{"formula": "solid [Al(acac)3] complex", "case": "crystalline molecular solid, P21/c symmetry, primitive-cell Z = 4", "xc": "rev-vdW-DF2", "mean Al–O bond distance [angstrom]": 1.897, "shortest intermolecular O···H distance [angstrom]": 2.33, "shortest intermolecular d(H···H) [angstrom]": 2.15, "shortest intermolecular d(C···C) [angstrom]": 3.35, "shortest intermolecular Al···C distance [angstrom]": 4.32}